## Li<sub>2</sub>ClF in P4/mmm
r2SCAN+D3(BJ)-ATM results
remark: doubtful: the cell and its end members may not have kept one structure
mixing energy relative to LiF and LiCl in the Fm-3m structure: 197.1 meV atom⁻¹

## As<sub>2</sub>Sb<sub>2</sub>SeS<sub>2</sub>Te<sub>3</sub> in P-1
PET-OMat-S+D3(BJ) (machine-learned potential) results
V/N: 26.4 Å3/atom

## ilmenite-type ZnTiO3 in R-3, neutral Ti vacancy, 40-atom cell, from the pure elements
SevenNet-l3i5 (machine-learned potential) results
formation enthalpy: 13.35 eV

## PtAl, (110) film, about 13 Å thick, with Mn for the outermost Al
DFT-LDA results
magnetic moment: 0.69 μB per atom